Calculated properties

- RbPbCl3 (space group R-3c): LDA directional harmonic mean hole mass ⟨1/m_h*⟩⁻¹ 0.294 mₑ
- CsAgAu2Se2 (space group C2/c): r2SCAN directional harmonic mean hole mass ⟨1/m_h*⟩⁻¹ 0.510 mₑ, energy per atom referenced to the C2/m-ordered phase with 67% unlike pairs 3.161 meV per atom
- Mg4Zn3O7 (space group R-3m), at 2 GPa: r2SCAN directional harmonic mean hole mass ⟨1/m_h*⟩⁻¹ 1.248 mₑ
- elemental fluorine (space group Cmce): GLLB-SC (remark: doubtful) directional harmonic mean hole mass ⟨1/m_h*⟩⁻¹ 1.490 mₑ
- PbSrTi2O6 (space group P4/mmm), at 2 GPa: optB88-vdW (remark: doubtful) directional harmonic mean hole mass ⟨1/m_h*⟩⁻¹ 1.476 mₑ
- RbLiCuP (space group P21/m): TASK (remark: doubtful) directional harmonic mean hole mass ⟨1/m_h*⟩⁻¹ 0.357 mₑ
- C18H4F4N4S4 (space group P-1): LDA directional harmonic mean hole mass ⟨1/m_h*⟩⁻¹ 3.173 mₑ
- YScIn2N4 (space group I-4m2): LMBJ (remark: doubtful) directional harmonic mean hole mass ⟨1/m_h*⟩⁻¹ 1.462 mₑ
- C4Cl4S3 (space group P-1): LDA directional harmonic mean hole mass ⟨1/m_h*⟩⁻¹ 2.759 mₑ
- ordered In0.4Ga0.6P (space group Imm2), -1.6% biaxial strain in the (100) plane: r2SCAN directional harmonic mean hole mass ⟨1/m_h*⟩⁻¹ 0.241 mₑ, strain energy 6.196 meV per atom, mean biaxial stress (tension positive) -2.817 GPa
- C38H40Cl6N6O2S2 (space group P-1), at 2 GPa: LDA directional harmonic mean hole mass ⟨1/m_h*⟩⁻¹ 0.694 mₑ
- delafossite InAgO2: SCAN directional harmonic mean hole mass ⟨1/m_h*⟩⁻¹ 1.267 mₑ
- ScInTa2O8 (space group P2): mBEEF (remark: doubtful) directional harmonic mean hole mass ⟨1/m_h*⟩⁻¹ 2.781 mₑ
- zirconium(IV) molybdate (space group P-3m1), -2% uniaxial strain along [11-20]: r2SCAN+rVV10 (remark: doubtful) directional harmonic mean hole mass ⟨1/m_h*⟩⁻¹ 3.480 mₑ
- C8H18N2S4 (space group C2/m): LDA directional harmonic mean hole mass ⟨1/m_h*⟩⁻¹ 2.657 mₑ
- In2HfBr5I (space group I4mm): LDA directional harmonic mean hole mass ⟨1/m_h*⟩⁻¹ 0.812 mₑ
- SiCl3 (space group R-3), -1.6% biaxial strain in the (0001) plane: r2SCAN+D3(BJ) (remark: doubtful) directional harmonic mean hole mass ⟨1/m_h*⟩⁻¹ 2.388 mₑ
- GaAlSe3 (space group Cmc21): r2SCAN+D4 directional harmonic mean hole mass ⟨1/m_h*⟩⁻¹ 0.617 mₑ
- C12H12O4 (space group C2/m), at 4.5 GPa: r2SCAN (remark: doubtful) directional harmonic mean hole mass ⟨1/m_h*⟩⁻¹ 1.390 mₑ
- C2H4O2SSe (space group Pc), -3% uniaxial strain along [010]: HSE06+D3 (remark: doubtful) directional harmonic mean hole mass ⟨1/m_h*⟩⁻¹ 1.638 mₑ
- BaZnGe2O6 (space group R-3): PBEsol+D3(BJ)+U directional harmonic mean hole mass ⟨1/m_h*⟩⁻¹ 1.752 mₑ
- In4Al2P5As (space group P3m1), -1.6% biaxial strain in the (0001) plane: PBEsol directional harmonic mean hole mass ⟨1/m_h*⟩⁻¹ 0.216 mₑ, strain energy 5.712 meV per atom, mean biaxial stress (tension positive) -2.416 GPa
- SbGa3Se4Te2 (space group Cm): r2SCAN (remark: doubtful) directional harmonic mean hole mass ⟨1/m_h*⟩⁻¹ 0.800 mₑ
- ZnHgS2 (space group P21/m), on the lattice of CdHgS2: GLLB-SC directional harmonic mean hole mass ⟨1/m_h*⟩⁻¹ 0.424 mₑ